Computed values

With HSE06@PBE, we obtain for Na3MoF6 (Fm-3m) (at 15 GPa) a magnetic moment of 0.30 μ_B/atom.
With DFT (PBE), we obtain for NbRuC₂ (P6̄m2, No. 187) (at a pressure of 6 GPa) a volume per atom of 12.0 A^3/atom.
With PET-OMAD-S (machine-learned potential), we obtain for ordered Sn₀.₅Si₀.₅C (R3m, No. 160) a bulk modulus B_0 of 143 GPa.
With PET-OMat-S (machine-learned potential), we obtain for Ge₃Hf₃N₈ (C2, No. 5) a lowest Γ-point phonon frequency excluding acoustic modes (imaginary reported as negative) of 49.26 cm-1.
With SevenNet-0 (machine-learned potential), we obtain for CoZrN₂ (R3̄m, No. 166) (remark: not the ground state; doubtful: it relaxed to a cell whose proportions differ from the given one's by over 8%) a lowest Γ-point phonon frequency excluding acoustic modes (imaginary reported as negative) of -154.2 cm-1.
Calculations on ordered Sc₀.₅Ga₀.₅N (R3̄m, No. 166) (at a pressure of 12 GPa) with DFT (PBEsol) yield a unit cell dimension a of 3.057 Å, a unit cell dimension c of 14.50 Å, a volumetric mass density of 6.059 g/cm3, an avg. NN distance r_NN of 2.126 Å and an average nearest-neighbor distance at the 6-coordinate Ga site of 2.113 Å.
Calculations on ordered AlSb₀.₇₅P₀.₂₅ (Amm2, No. 38) (atomic ordering with Imm2 symmetry) with DFT (PBE) (remark: doubtful: it includes the strain energy of another functional's geometry) yield a formation energy from the elements of -0.25 eV/atom.
Calculations on HfGeO₄ (P4/nbm, No. 125) with DFT (r2SCAN) (remark: doubtful) yield a hole effective mass (harmonic mean over directions) of 2.047 mₑ.
Calculations on a sheet of Ti2SSe3 (-0.75% uniaxial strain in its plane, at right angles to a shortest lattice vector) with DFT-LDA (remark: doubtful) yield a density of states within about 0.2 eV of the Fermi energy of 0.270 states/eV per atom.
Calculations on GeBi3SbTe7 (P3m1) (+3% biaxial strain in the (0001) plane, other dimensions held) with LDA (VWN) yield a theoretical E_g^dir of 0.264 eV.
Calculations on PbCaF₄ (R3̄m, No. 166) with DFT (PBE) (remark: doubtful: it includes the strain energy of another functional's geometry) yield a formation energy from the elements of -3.13 eV/atom.
Calculations on AgLi₂SbO₄ (P6̄m2, No. 187) with PET-MAD-S 1.6 (machine-learned potential) yield a volume per atom of 13.2 A^3/atom.
Calculations on Al2NP (P3m1) (+1% biaxial strain in the (0001) plane, other dimensions held) with DFT (PBEsol) yield a lowest Γ-point phonon frequency excluding acoustic modes (imaginary reported as negative) of 147.6 cm-1.
Calculations on MoNi₆Si₆ (P6/mmm, No. 191) ((0001) in-plane biaxial strain of +2.4%) with GFN1-xTB (tight binding) yield a lowest Γ-point phonon frequency excluding acoustic modes (imaginary reported as negative) of -109.9 cm-1.
When unstrained Ge2As2Te5 (trigonal, P-3m1) is measured, a = 4.084, c = 17.01 Å and the density is 6.3 g/cm³ (X-ray density). With rVV10, we obtain for Ge2As2Te5 (P-3m1) (+1.2% biaxial strain in the (0001) plane) a unit cell dimension a of 4.275 Å, a unit cell dimension c of 16.71 Å, a volumetric mass density of 5.859 g/cm3, an avg. NN distance r_NN of 2.975 Å, a shortest Te–X distance (X in the first shell) of 2.906 Å and a longest center-to-vertex distance in the Te coordination polyhedron of 3.104 Å.
Calculations on GeSe (P6₃mc, No. 186) with DFT (r2SCAN) yield an E − E(R3m) of 150.4 meV/atom.
Calculations on CdCaAsBr (P6̄m2, No. 187) (keeping the CaCdAsCl lattice) with DFT (PBE) (remark: doubtful) yield a shear modulus (VRH average) of 7.89 GPa, an E_VRH of 22.41 GPa, a C11 of 68.39 GPa, a C12 of 65.98 GPa, a C13 of 13.20 GPa and a C33 of 98.38 GPa.
Calculations on ZrNb₃O₈ (Cmmm, No. 65) with DFT (r2SCAN) yield a formation energy from the elements of -2.87 eV/atom.
Calculations on MnFeTe2 (P-3m1) (-0.5% biaxial strain in the (0001) plane) with DFT (PBE) yield a magnetic moment of 1.16 μ_B/atom.
Calculations on Zn₆SSe₅ (P3m1, No. 156) with PET-OMat-S (machine-learned potential) yield a shear modulus (VRH average) of 27.46 GPa, an E_VRH of 70.93 GPa, a C11 of 94.87 GPa, a C12 of 41.36 GPa, a C13 of 31.44 GPa and a C33 of 111.9 GPa.
Calculations on an isolated sheet of CrSBr (-2.4% in-plane uniaxial strain perpendicular to the shortest lattice vector) with DFT (PBE) yield a theoretical energy band gap of 0.55 eV.
With SevenNet-l3i5 (machine-learned potential), we obtain for ZrNa₂CaS₄ (Pc, No. 7) a volume per atom of 21.8 A^3/atom.
Calculations on a sheet of NbWS4 with DFT-LDA yield a vacuum work function of 6.20 eV.
Calculations on Ti₂NBr (P6̄m2, No. 187) ((0001) in-plane biaxial strain of +2%) with PET-OMat-S (machine-learned potential) yield a volume per atom of 14.2 A^3/atom.